When a surface Si atom (bonded to H, 3 Co and 2 Si; level with the adsorbate-free surface's top heavy atom) beside reacted trisilylamine (split into H7NSi3 (on Co and Si), H (on Co) and H (on Co and Si)) on bare CoSi2(111), ending in a Si-Co-Si trilayer (coverage 0.91 per nm²) is calculated with r2SCAN ΔSCF on r2SCAN+rVV10 geometries (remark: its lab check passed, but had no case like this; other products may be lower), the core-level Si 2p3/2 binding energy (from the Fermi level, calibrated to one measured line) is 99.19 eV, the core-level Si 2p3/2 binding-energy shift (relative to the substrate's own line) is -0.20 eV, the initial-state part of the Si 2p3/2 shift (relative to the substrate's own line) is -0.04 eV and the final-state (screening) part of the Si 2p3/2 shift (relative to the substrate's own line) is -0.16 eV.
We ran r2SCAN ΔSCF on r2SCAN+rVV10 geometries on a surface Si atom (bonded to 3 Si, and to Br of the adsorbate; 1.9 Å below the adsorbate-free surface's top heavy atom) beside reacted HfBr4 (split into Br3ClHf (with Cl from the slab, with no bond to the surface) and Br (on Si)) on Cl-covered Si(100)-p(2×1) with all dimers doubly occupied (one Cl per dimer Si) (adsorption density 0.85 nm⁻²) (remark: its lab check passed, but had no case like this; other products may be lower) and found that its core-level Si 2p3/2 binding energy (from the vacuum level of the adsorbate-free surface, calibrated to one measured line) is 105.71 eV, its core-level Si 2p3/2 binding-energy shift (relative to the substrate's own line) is 0.78 eV, its initial-state part of the Si 2p3/2 shift (relative to the substrate's own line) is 0.60 eV and its final-state (screening) part of the Si 2p3/2 shift (relative to the substrate's own line) is 0.18 eV.
When a surface Si atom (bonded to H, 2 Si and 4 Ti; level with the adsorbate-free surface's top heavy atom) beside adsorbed atomic H on clean C54 TiSi2(001) surface (adsorption density 0.64 nm⁻²) is calculated with PBEsol ΔSCF on r2SCAN+rVV10 geometries (remark: its lab check passed, but had no case like this; the thin slab distorts; the surface is metastable, as it has a lower form), the core-level Si 2p3/2 binding energy (from the Fermi level, calibrated to one measured line) is 99.63 eV and the core-level Si 2p3/2 binding-energy shift (relative to the substrate's own line) is 0.48 eV.
When a Si atom (in C3H7Cl2Si; bonded to C and 2 Cl, and to O of the surface) of reacted Si(nPr)Cl3 (split into C3H7Cl2Si (on O) and Cl (with no bond to the surface)) on amorphous Al2O3 with 7.2 OH per nm² (coverage 0.90 per nm²) is calculated with r2SCAN ΔSCF on r2SCAN+rVV10 geometries (remark: its lab check passed, but had no case like this; one small patch, and a learned potential made the glass; the surface is metastable, as it has a lower form; other products may be lower), the core-level Si 2p3/2 binding energy (from the vacuum level of the adsorbate-free surface, calibrated to one measured line) is 108.03 eV.
We ran RPBE ΔSCF on r2SCAN+rVV10 geometries on a Si atom (bonded to 3 Cl, and to Ti of the surface) of intact adsorbed Si2Cl6 on bare TiN (100) substrate (adsorption density 0.86 nm⁻²) (remark: its lab check passed, but had no case like this; partly dissociated, with a bond stretched by over 18%) and found that its core-level Si 2p3/2 binding energy (from the Fermi level, calibrated to one measured line) is 101.61 eV.
When a Si atom (bonded to O and 3 Ir of the surface) of reacted SiH3 (split into Si (on Ir and O), OH (with O from the slab, with no bond to the surface) and 2 × H (on Ir)) on (2×2) phase of fcc-site O on Ir(111) at 1/4 ML coverage (adsorption density 0.98 nm⁻²) is calculated with RPBE ΔSCF on r2SCAN+rVV10 geometries (remark: its lab check passed, but had no case like this; other products may be lower), the core-level Si 2p3/2 binding energy (from the Fermi level, calibrated to one measured line) is 100.42 eV.
When a surface Si atom (bonded to H, 4 Ni and Si; 0.1 Å above the adsorbate-free surface's top heavy atom) beside reacted trisilylamine (split into H7NSi3 (on Ni and Si), H (on Si) and H (on Ni)) on clean NiSi(010) surface (indexed in Pnma with b as the shortest axis) (adsorption density 0.89 nm⁻²) is calculated with r2SCAN ΔSCF on r2SCAN+rVV10 geometries (remark: its lab check passed, but had no case like this; the thin slab distorts; the surface is metastable, as it has a lower form; other products may be lower), the core-level Si 2p3/2 binding energy (from the Fermi level, calibrated to one measured line) is 99.21 eV, the core-level Si 2p3/2 binding-energy shift (relative to the substrate's own line) is -0.36 eV, the initial-state part of the Si 2p3/2 shift (relative to the substrate's own line) is -0.46 eV and the final-state (screening) part of the Si 2p3/2 shift (relative to the substrate's own line) is 0.10 eV.
When a Si atom (in ClH2Si; bonded to 2 H and Cl, and to N of the surface) of reacted SiH2Cl2 (split into ClH2Si (on Al and N) and Cl (on Al)) on bare AlN (10-10) substrate (adsorption density 1.08 nm⁻²) is calculated with r2SCAN ΔSCF on r2SCAN+rVV10 geometries (remark: its lab check passed, but had no case like this; other products may be lower), the core-level Si 2p3/2 binding energy (from the vacuum level of the adsorbate-free surface, calibrated to one measured line) is 106.80 eV.
We ran r2SCAN ΔSCF on r2SCAN+rVV10 geometries on a surface Si atom (bonded to 3 O, and to Cl of the adsorbate; 1.5 Å below the adsorbate-free surface's top heavy atom) beside reacted Si2Cl6 (split into Cl5Si2 (on O) and Cl (on Si)) on dehydrated a-SiO2 (strained, exposed Si sites, 1.4 free OH nm⁻²) (adsorption density 0.69 nm⁻²) (remark: its lab check passed, but had no case like this; one small patch, and a learned potential made the glass; the surface is metastable, as it has a lower form; other products may be lower) and found that its core-level Si 2p3/2 binding energy (from the vacuum level of the adsorbate-free surface, calibrated to one measured line) is 109.07 eV, its core-level Si 2p3/2 binding-energy shift (relative to the substrate's own line) is 0.26 eV, its initial-state part of the Si 2p3/2 shift (relative to the substrate's own line) is 0.41 eV and its final-state (screening) part of the Si 2p3/2 shift (relative to the substrate's own line) is -0.15 eV.
When a Si atom (in Cl5Si2; bonded to 2 Cl and Si, and to O of the surface) of reacted Si2Cl6 (split into Cl5Si2 (on O) and Cl (with no bond to the surface)) on amorphous HfO2 with 6.7 OH per nm² (coverage 0.84 per nm²) is calculated with PBEsol ΔSCF on r2SCAN+rVV10 geometries (remark: its lab check passed, but had no case like this; one small patch, and a learned potential made the glass; other products may be lower), the core-level Si 2p3/2 binding energy (from the vacuum level of the adsorbate-free surface, calibrated to one measured line) is 106.73 eV.
When a Si atom (in C3H9Si; bonded to 3 C, and to O of the surface) of the adsorbed product of the step SiMe3(NMe2) → SiMe3* + NMe2* on C-type (bixbyite) In2O3(111) without adsorbates (adsorption density 0.56 nm⁻²) is calculated with PBEsol ΔSCF on r2SCAN+rVV10 geometries (remark: its lab check passed, but had no case like this; the product may have lower forms), the core-level Si 2p3/2 binding energy (from the vacuum level of the adsorbate-free surface, calibrated to one measured line) is 105.85 eV.
When a Si atom (in SiH; bonded to H, and to 4 Mo of the surface) of reacted SiHCl3 (split into SiH (on Mo) and 3 × Cl (on Mo)) on bare Mo(110) slab (adsorption density 0.89 nm⁻²) is calculated with PBEsol ΔSCF on r2SCAN+rVV10 geometries (remark: its lab check passed, but had no case like this; other products may be lower), the core-level Si 2p3/2 binding energy (from the Fermi level, calibrated to one measured line) is 98.91 eV.
When a Si atom (bonded to 3 H, and to 2 Ni of the surface) of intact adsorbed SiH3 on bare NiAl (110) substrate (adsorption density 1.08 nm⁻²) is calculated with RPBE ΔSCF on r2SCAN+rVV10 geometries (remark: its lab check passed, but had no case like this), the core-level Si 2p3/2 binding energy (from the Fermi level, calibrated to one measured line) is 99.72 eV.
We ran r2SCAN ΔSCF on r2SCAN+rVV10 geometries on a Si atom (in SiH3; bonded to 3 H, and to 3 Cu of the surface) of the adsorbed product of the step SiH4 → SiH3* + H* on bare Cu(111) slab (adsorption density 1.14 nm⁻²) (remark: its lab check passed, but had no case like this; the product may have lower forms) and found that its core-level Si 2p3/2 binding energy (from the Fermi level, calibrated to one measured line) is 99.58 eV.
When a surface Si atom (bonded to 3 Ge, and to S of the adsorbate; 0.5 Å below the adsorbate-free surface's top heavy atom) beside reacted H2S (split into SH (on Si) and H (on Ge)) on bare Si0.5Ge0.5(100) slab with surface dimers buckled in a p(2 × 2) pattern (adsorption density 0.82 nm⁻²) is calculated with r2SCAN ΔSCF on r2SCAN+rVV10 geometries (remark: its lab check passed, but had no case like this; one random arrangement of the alloy; other products may be lower), the core-level Si 2p3/2 binding energy (from the vacuum level of the adsorbate-free surface, calibrated to one measured line) is 104.67 eV, the core-level Si 2p3/2 binding-energy shift (relative to the substrate's own line) is 0.46 eV, the initial-state part of the Si 2p3/2 shift (relative to the substrate's own line) is 0.30 eV and the final-state (screening) part of the Si 2p3/2 shift (relative to the substrate's own line) is 0.16 eV.
When a Si atom (in SiH2; bonded to 2 H, and to 2 O and Zr of the surface) of reacted SiH2I2 (split into SiH2 (on O and Zr), I (on Zr) and I (with no bond to the surface)) on hydroxylated monoclinic ZrO2(-111), with 4.5 bridging OH per nm² (coverage 0.75 per nm²) is calculated with r2SCAN ΔSCF on r2SCAN+rVV10 geometries (remark: its lab check passed, but had no case like this; other products may be lower), the core-level Si 2p3/2 binding energy (from the vacuum level of the adsorbate-free surface, calibrated to one measured line) is 106.51 eV.